DFT results

Within r2SCAN meta-GGA, an O vacancy with added H near the interface of orthorhombic Hf0.5Zr0.5O2(100) on amorphous Al2O3 (0.0 Å into the amorphous Al2O3 from interface 1) (remark: one site in one model; shallow levels aren't counted; the passivant doesn't stay bonded at the defect; its depth differs with its charge) is found to have a lowest-energy charge state with the Fermi level at the valence-band maximum of orthorhombic Hf$_{0.5}$Zr$_{0.5}$O$_2$ of 3 e and a lowest-formation-energy charge state at the CBM of orthorhombic Hf$_{0.5}$Zr$_{0.5}$O$_2$ of -1 e.